DFT results

According to LDA, Nb3Co in Fm-3m, No. 225 has a density of states N(E) averaged over approximately EF ± 0.2 eV of 0.837 states/eV per atom, a Fermi-surface average of vF of 3.157 10⁵ m/s, a Hill shear modulus of 83.70 GPa, an E_Hill of 222.2 GPa, a single-crystal elastic constant C11 of 355.2 GPa and a single-crystal elastic constant C12 of 144.2 GPa.
According to r²SCAN, V2WSi6 in C222 has a density of states N(E) averaged over approximately EF ± 0.2 eV of 0.421 states/eV per atom.
At the optB88-vdW level, Ta2WMo2 in I4mm, No. 107 shows a density of states N(E) averaged over approximately EF ± 0.2 eV of 0.512 states/eV per atom.
According to r²SCAN, Cu2HgSnSe2Te2 in Fmm2, No. 42 has a density of states N(E) averaged over approximately EF ± 0.2 eV of 0.082 states/eV per atom.
At the LDA level, SrAuSi in P63/mmc shows a density of states N(E) averaged over approximately EF ± 0.2 eV of 0.684 states/eV per atom.
According to optPBE-vdW, BaNi2P2 in I4/mmm (at 4.5 GPa) has a density of states N(E) averaged over approximately EF ± 0.2 eV of 0.745 states/eV per atom.
According to WC, Y3AgZn3Si2 in P-62m, No. 189 has a density of states N(E) averaged over approximately EF ± 0.2 eV of 0.278 states/eV per atom.
At the HSE12s level, TaWNb4 in Cmmm shows a density of states N(E) averaged over approximately EF ± 0.2 eV of 1.010 states/eV per atom.
At the MS2 level, Ca4AgZn in P4/mmm, No. 123 shows a density of states N(E) averaged over approximately EF ± 0.2 eV of 0.910 states/eV per atom.
According to HSE06, MgLaNi2As2 in P-3m1, No. 164 has a density of states N(E) averaged over approximately EF ± 0.2 eV of 0.349 states/eV per atom, a Hill shear modulus of 57.25 GPa, an E_Hill of 146.4 GPa, a single-crystal elastic constant C11 of 212.3 GPa, a single-crystal elastic constant C12 of 75.43 GPa and a single-crystal elastic constant C13 of 65.49 GPa.
At the PBEsol level, NbRh2Cu in P4/mmm shows a density of states N(E) averaged over approximately EF ± 0.2 eV of 0.246 states/eV per atom, a Fermi-surface average of vF of 4.894 10⁵ m/s, a Hill shear modulus of 109.3 GPa, an E_Hill of 285.7 GPa, a single-crystal elastic constant C11 of 351.5 GPa and a single-crystal elastic constant C12 of 169.0 GPa.
At the LDA level, Sc2SbTe in R3m, No. 160 shows a density of states N(E) averaged over approximately EF ± 0.2 eV of 0.647 states/eV per atom and a Fermi-surface average of vF of 3.077 10⁵ m/s.
At the r2SCAN+SOC level, La4Pd2Zn2BC in I4/mmm, No. 139 (-2.4% axial strain in the [100] direction) shows a density of states N(E) averaged over approximately EF ± 0.2 eV of 0.581 states/eV per atom, an energy relative to the unstrained structure of 2.300 meV per atom and a tension-positive uniaxial stress of -1.273 GPa.
According to r2SCAN+rVV10+SOC, TaIr5 in Cmmm, No. 65 (+1.5% equibiaxial strain in (001), other strain components zero) has a density of states N(E) averaged over approximately EF ± 0.2 eV of 0.581 states/eV per atom, an energy relative to the unstrained structure of 16.10 meV per atom and a mean in-plane stress σ∥ (positive = tensile) of 11.44 GPa.
At the r2SCAN+SOC level, HfTiSn in I4mm, No. 107 shows a density of states N(E) averaged over approximately EF ± 0.2 eV of 0.775 states/eV per atom and a Fermi-surface average of vF of 2.270 10⁵ m/s.
At the r²SCAN level, BaIrNiGa in R3m, No. 160 shows a density of states N(E) averaged over approximately EF ± 0.2 eV of 0.739 states/eV per atom, a Fermi-surface average of vF of 2.431 10⁵ m/s, a polarization-averaged intraband plasma energy of 2.134 eV, a Drude plasma frequency for light polarized in the basal plane of 2.519 eV, an intraband plasma frequency ωp (E ∥ c) of 0.982 eV and an orientation-averaged ρλ product of 35.52 10⁻¹⁶ Ω m².
At the rSCAN level, CuSn2 in Fm-3m, No. 225 (remark: doubtful) shows a density of states N(E) averaged over approximately EF ± 0.2 eV of 0.474 states/eV per atom and a Fermi-surface average of vF of 11.15 10⁵ m/s.
According to r²SCAN, ScHfAuZn in P4mm (remark: doubtful) has a density of states N(E) averaged over approximately EF ± 0.2 eV of 0.815 states/eV per atom and a Fermi-surface average of vF of 2.802 10⁵ m/s.
At the AM05 level, ScAg2Ga2 in I4/mmm, No. 139 shows a density of states N(E) averaged over approximately EF ± 0.2 eV of 0.656 states/eV per atom.
At the PBEsol level, TaNb2RuN4 in P3m1 shows a density of states N(E) averaged over approximately EF ± 0.2 eV of 0.475 states/eV per atom.
According to HSE12s, MoRu in Pmma has a density of states N(E) averaged over approximately EF ± 0.2 eV of 0.889 states/eV per atom and a Fermi-surface average of vF of 4.213 10⁵ m/s.
According to LDA, Mg2RuGa3 in R-3m, No. 166 (under biaxial strain of -1% in the (0001) plane) has a density of states N(E) averaged over approximately EF ± 0.2 eV of 0.382 states/eV per atom.
According to vdW-DF-cx, RuRhPtAl3 in Amm2, No. 38 (under biaxial strain of -1.5% in the (001) plane) has a density of states N(E) averaged over approximately EF ± 0.2 eV of 0.209 states/eV per atom.
At the AM05 level, SrAg2Zn in R3m shows a density of states N(E) averaged over approximately EF ± 0.2 eV of 0.426 states/eV per atom and a Fermi-surface average of vF of 7.674 10⁵ m/s.
At the PBEsol level, MgCdTe2 in P4/mmm, No. 123 shows a density of states N(E) averaged over approximately EF ± 0.2 eV of 0.337 states/eV per atom and a Fermi-surface average of vF of 4.161 10⁵ m/s.
At the HSE06 level, Zr4Cr in R-3m, No. 166 shows a density of states N(E) averaged over approximately EF ± 0.2 eV of 0.608 states/eV per atom, a Hill shear modulus of 48.83 GPa, an E_Hill of 127.5 GPa, a single-crystal elastic constant C11 of 170.3 GPa, a single-crystal elastic constant C12 of 72.99 GPa and a single-crystal elastic constant C13 of 73.73 GPa.
At the r2SCAN+rVV10 level, Sc5Co4Cu in P4/mmm (remark: doubtful: the cells may be in different spin or electronic states, so their differences needn't come from the stated change) shows a density of states N(E) averaged over approximately EF ± 0.2 eV of 0.436 states/eV per atom.
At the LDA level, Sr3CaLi2 in P4/mmm, No. 123 (constrained to the Sr3CaZn2 lattice) shows a density of states N(E) averaged over approximately EF ± 0.2 eV of 1.093 states/eV per atom.
According to rMS-RPBEl, Mn3Pd in Pm-3m, No. 221 has a density of states N(E) averaged over approximately EF ± 0.2 eV of 1.097 states/eV per atom, a Fermi-surface average of vF of 3.366 10⁵ m/s, a spin polarization near the Fermi level of 9.45 % and a maximum atom-resolved spin moment of 1.098 Bohr magnetons.
According to optPBE-vdW, TiZr3Mo2C3 in P3m1, No. 156 has a density of states N(E) averaged over approximately EF ± 0.2 eV of 1.065 states/eV per atom.
At the SCAN level, Zr5CN4 in P-6m2, No. 187 shows a density of states N(E) averaged over approximately EF ± 0.2 eV of 0.583 states/eV per atom.
According to optPBE-vdW, Ti3Au2NiInAl2 in Amm2, No. 38 has a density of states N(E) averaged over approximately EF ± 0.2 eV of 0.860 states/eV per atom.